Computed values

crystal; space group; case; functional; remark; E_f [eV]
hexagonal Ti₆GaSi; P6̄m2; neutral vacant titanium site (site 1 of 2), vs. pure elements, 24 atoms/cell; optB88-vdW; doubtful: it includes the strain energy of another functional's geometry; 1.58
MgZn5O6; P-4m2; neutral Mg vacancy, 48-atom cell, from the pure elements; HSE06 hybrid DFT; doubtful: it includes the strain energy of another functional's geometry; 8.80
monoclinic Sr₂CaPbTe₄; P2/m; neutral oxygen at an interstitial site, vs. pure elements, 32 atoms/cell; DFT (PBEsol); -; -1.62
Ta6CN2; P-3m1; neutral Ta vacancy (site 2 of 3), 36-atom cell, from the pure elements; r2SCAN meta-GGA; -; 2.66
hexagonal Hf₆PtIn₂; P6̄2m; neutral platinum-on-indium antisite defect, vs. pure elements, 27 atoms/cell; r2SCAN+D3(BJ); -; -1.02
orthorhombic SiSn; Fmmm; neutral vacant tin site, Sn-rich limit, 32-atom supercell; r2SCAN meta-GGA; -; 1.61
tetragonal La₂Pt₃InGe₄; P4̄m2; neutral vacant germanium site (site 1 of 3), vs. pure elements, 30 atoms/cell; r2SCAN meta-GGA; -; 1.43
tetragonal Ti₅B₂Se; I4/mcm; neutral selenium-on-titanium antisite defect (3-fold site), vs. pure elements, 32 atoms/cell; r2SCAN meta-GGA; -; 1.26
MgLaRh4; F-43m; neutral La vacancy, 24-atom cell, from the pure elements; HSE06 hybrid DFT; doubtful: it includes the strain energy of another functional's geometry; 3.95
monoclinic Hf₆CuZn₅; C2/m; neutral vacant hafnium site (next to 1 Cu and 7 Zn), vs. pure elements, 24 atoms/cell; DFT-LDA; doubtful: it includes the strain energy of another functional's geometry; 2.12
orthorhombic LuB₂C; Pbam; neutral carbon-on-boron antisite defect (next to 2 B and 1 C), vs. pure elements, 32 atoms/cell; DFT (PBEsol); -; 1.17
hexagonal CsLaTe₂; P6₃/mmc; neutral vacant tellurium site, vs. pure elements, 32 atoms/cell; PBEsol+D3(BJ); doubtful: it includes the strain energy of another functional's geometry; 4.53